1. bare Co(0001) surface, O atom (in OH; bonded to H, and to 3 Co of the surface) of reacted MeSO3H (split into CH3O2S (on Co) and OH (on Co)), adsorbate coverage of 1.19 per nm²: r2SCAN+rVV10 (remark: other products may be lower) bond length O-H 0.96 Å, shortest bond length O-Co (to the surface) 1.99 Å, longest bond length O-Co (to the surface) 2.01 Å, height above the adsorbate-free surface's top heavy atom 1.4 Å